1. gas-phase reaction NH3 + SiH(NH2)3 → H2 + Si(NH2)4, second reactant: a molecular model of a hydride on nitride; surface modeled: silicon nitride: PBE0-D3(BJ)//ωB97X-D3(BJ) (remark: not checked against measurements) Δ‡H at 298 K (singlet PES, referenced to separated reactants) 120.4 kJ/mol
2. gas-phase reaction HN(CH3)2 + cyclo[OSiH2OSiH2] → CH3N(CH3)SiH2OSiH2OH, second reactant: a molecular model of a siloxane ring of two Si; surface modeled: silica: r2SCAN-D4//ωB97X-D3(BJ) (remark: not checked against measurements) Δ‡H at 298 K (singlet PES, referenced to separated reactants) -2.3 kJ/mol
3. gas-phase reaction Ir(iPr-amd)(chd) + H2 → IrH(chd) + HiPr-amd, chd: 1,3-cyclohexadiene, iPr-amd: N,N'-diisopropylacetamidinato: ωB97M(2)//PBE0-D3(BJ) (remark: not checked against measurements; the saddle lies below the separated products; oxidative addition wasn't searched) ΔH‡ (298 K), one step, relative to separated reactants 53.7 kJ/mol
4. gas-phase abstraction reaction of H atoms with SiCl(CH3)3 to give SiCl(CH2)(CH3)2 and H2: PBE0-D3(BJ)//ωB97X-D3(BJ) (remark: the same calculation in ωB97M-V missed its lab check on activation energies) enthalpy of activation at 298 K (doublet pathway, from separated reactants) 26.1 kJ/mol
5. gas-phase reaction PI3 + NH3 → PI2(NH2) + HI: ωB97M(2)//PBE0-D3(BJ) (remark: not checked against measurements; the barrier from the reactants' complex may be much higher) ΔH‡ (298 K), one step, relative to separated reactants 32.0 kJ/mol
6. gas-phase reaction RuHBr2 → RuBr + HBr: PBE0-D3(BJ) (remark: not checked against measurements; the saddle lies below the separated products) one-step activation enthalpy at 298 K 142.2 kJ/mol, ΔS^‡ for one step at 298 K, 1 bar 9 J/(mol K)
7. vapor-phase conversion of TiCl4 and SiH(CH3)3 into TiHCl3 and SiCl(CH3)3 by exchange of ligands: PW6B95-D3(BJ)//ωB97X-D3(BJ) (remark: not checked against measurements) Δ‡H at 298 K (singlet PES, referenced to separated reactants) 92.8 kJ/mol
8. gas-phase reaction SiH3(iBu) → SiH2 + isobutane: r2SCAN-D4//PBE0-D3(BJ) (remark: the same calculation in ωB97M-V missed its lab check) one-step activation enthalpy at 298 K 270.6 kJ/mol
9. gas-phase silyl group transfer between TiI4 and Si2H6 producing Ti(SiH3)I3 and SiH3I: PBE0-D3(BJ)//ωB97X-D3(BJ) (remark: not checked against measurements) Δ‡H at 298 K (singlet PES, referenced to separated reactants) 132.3 kJ/mol
10. gas-phase reaction SnH3(SH) → SnH2 + H2S: ωB97M(2)//PBE0-D3(BJ) (remark: not checked against measurements) one-step activation enthalpy at 298 K 194.6 kJ/mol
11. gas-phase abstraction reaction of H atoms with WF5 to give WF4 and HF: ωB97M-V//ωB97X-D3(BJ) (remark: this method missed its lab check on activation energies; spin-contaminated; strong spin-orbit coupling is left out) Δ‡H at 298 K (singlet PES, referenced to separated reactants) 62.5 kJ/mol
12. the gas-phase reaction Ga(NHtBu)3 → Ga(NH2)(NHtBu)2 + Me2C=CH2: CCSD(T)//PBE0-D3(BJ) (remark: not checked against measurements) one-step activation enthalpy at 298 K 274.3 kJ/mol
13. the gas-phase reaction cyclo[CH2CHCHCH2CHCHCHCH] → cyclo[CHCHCHCHCHCHCHCH] + H2: RPBE//PBE0-D3(BJ) (remark: the same calculation in ωB97M-V missed its lab check on main-group barriers) ΔH‡(298 K), single step 248.6 kJ/mol
14. gas-phase conversion of RhCl3 to RhCl2I via protonolysis by HI with release of HCl: PW6B95-D3(BJ)//ωB97X-D3(BJ) (remark: the same calculation in ωB97M-V missed its lab check on activation energies; a ground state's spin is unsure) Δ‡H at 298 K (singlet PES, referenced to separated reactants) -46.6 kJ/mol
15. the gas-phase protolysis SiH2I2 + HCOOH → SiH2IOCHO + HI: r2SCAN-D4//ωB97X-D3(BJ) (remark: the same calculation in ωB97M-V missed its lab check on activation energies) Δ‡H at 298 K (singlet PES, referenced to separated reactants) 53.5 kJ/mol
16. gas-phase reaction SbEt3 + HF → SbEt2F + C2H6: ωB97M(2)//PBE0-D3(BJ) (remark: not checked against measurements; the barrier from the reactants' complex may be much higher) ΔH‡ (298 K), one step, relative to separated reactants 132.7 kJ/mol
17. gas-phase reaction InMe2(dmp) + HF → InMe2F + NMe2Pr, dmp: 3-dimethylaminopropyl: ωB97M-V//PBE0-D3(BJ) (remark: not checked against measurements; the barrier from the reactants' complex may be much higher) ΔH‡ (298 K), one step, relative to separated reactants 21.0 kJ/mol, single-step activation free energy from separated reactants at 298 K and 1 bar 65 kJ/mol, single-step activation free energy from separated reactants at 500 K and 1 bar 95 kJ/mol, single-step activation free energy from separated reactants at 700 K and 1 bar 125 kJ/mol
18. gas-phase reaction InCl2(NEt2) → InCl2(NHEt) + C2H4: CCSD(T)//PBE0-D3(BJ) (remark: not checked against measurements) one-step activation enthalpy at 298 K 264.5 kJ/mol
19. gas-phase oxidative addition of H2 to RhCl(CO) to form RhH2Cl(CO): r2SCAN-D4//ωB97X-D3(BJ) (remark: the same calculation in ωB97M-V missed its lab check on activation energies) activation enthalpy ΔH‡ at 298 K for the triplet pathway from isolated reactants 69.8 kJ/mol
20. gas-phase reaction Al(CH3CH(CH2)CH3)2F → AlH(CH3CH(CH2)CH3)F + CH3C(CH2)CH3: ωB97M-V//PBE0-D3(BJ) (remark: this method missed its lab check on main-group barriers) ΔH‡(298 K), single step 117.6 kJ/mol
21. protonolysis reaction WCl5 + (CH3)3CNH2 → W((CH3)3CNH)Cl4 + HCl in the gas phase: r2SCAN-D4//ωB97X-D3(BJ) (remark: the same calculation in ωB97M-V missed its lab check on activation energies; strong spin-orbit coupling is left out) enthalpy of activation at 298 K (doublet pathway, from separated reactants) 5.0 kJ/mol
22. gas-phase protolysis CoCp(CO)2 + HI → CoI(CO)2 + CpH: r2SCAN-D4//ωB97X-D3(BJ) (remark: the same calculation in ωB97M-V missed its lab check on activation energies) Δ‡H at 298 K (singlet PES, referenced to separated reactants) 77.2 kJ/mol
23. gas-phase reaction Ru(tmm)(CO)2 + HOSiH2OSiH2OH → RuH(OSiH2OSiH2OH)(tmm)(CO)2, second reactant: a molecular model of a pair of neighbouring silanols; surface modeled: silica; tmm: trimethylenemethane: PW6B95-D3(BJ)//ωB97X-D3(BJ) (remark: not checked against measurements; a proton relay through the neighboring OH wasn't searched, and can be far lower) activation enthalpy ΔH‡ at 298 K for the triplet pathway from isolated reactants 231.6 kJ/mol
24. gas-phase reaction Si(OCH3)3(CH2CH2CH3) + SiF(OSiH3)3 → SiF(OCH3)2(CH2CH2CH3) + Si(OCH3)(OSiH3)3, second reactant: a molecular model of a fluoride; surface modeled: silica: ωB97M-V//ωB97X-D3(BJ) (remark: not checked against measurements; part of the path wasn't followed, so the barrier may be higher) Δ‡H at 298 K (singlet PES, referenced to separated reactants) 50.4 kJ/mol
25. gas-phase reaction Al(tBu)Cl2 → AlHCl2 + Me2C=CH2: PBE0-D3(BJ) (remark: the same calculation in ωB97M-V missed its lab check) one-step activation enthalpy at 298 K 141.5 kJ/mol, ΔS^‡ for one step at 298 K, 1 bar -25 J/(mol K)
26. the gas-phase reaction Al(CH3)BrCl → AlCl + CH3Br: ωB97M-V//PBE0-D3(BJ) (remark: this method missed its lab check on main-group barriers; the program warned about an electronic state) ΔH‡(298 K), single step 419.0 kJ/mol
27. gas-phase reaction HfCp2Cl2 + B(OH)(OSiH3)2 → Hf(OB(OSiH3)2)Cp2Cl + HCl, second reactant: a molecular model of boron's hydroxyl; surface modeled: silica: r2SCAN-D4//ωB97X-D3(BJ) (remark: not checked against measurements; the saddle lies below the separated products) Δ‡H at 298 K (singlet PES, referenced to separated reactants) 16.9 kJ/mol
28. gas-phase reaction TiI4 + H2S → TiI3(SH) + HI: CCSD(T)//PBE0-D3(BJ) (remark: not checked against measurements; the barrier from the reactants' complex may be much higher) ΔH‡ (298 K), one step, relative to separated reactants 90.3 kJ/mol
29. the gas-phase reaction SnCl3(NHiPr) → SnCl3(NH2) + propene: PBE0-D3(BJ) (remark: not checked against measurements) one-step activation enthalpy at 298 K 262.2 kJ/mol, ΔS^‡ for one step at 298 K, 1 bar 8 J/(mol K)
30. gas-phase reaction Al(CH3CH(CH2)CH3)2(EtCp) → Al(CH3CH(CH2)CH3)(EtCp)(CH3) + CH3CHCH2: rev-vdW-DF2//PBE0-D3(BJ) (remark: the same calculation in ωB97M-V missed its lab check on main-group barriers; a bond opens before this saddle, over an unknown barrier) ΔH‡(298 K), single step 154.1 kJ/mol
31. the gas-phase silylation SiH2I2 + SiH4 → SiH3SiH2I + HI: r2SCAN-D4//ωB97X-D3(BJ) (remark: not checked against measurements) Δ‡H at 298 K (singlet PES, referenced to separated reactants) 176.0 kJ/mol
32. gas-phase reaction SiMe3(NHEt) → SiMe3(NH2) + C2H4: PBE0-D3(BJ) (remark: not checked against measurements) one-step activation enthalpy at 298 K 277.9 kJ/mol, ΔS^‡ for one step at 298 K, 1 bar -6 J/(mol K)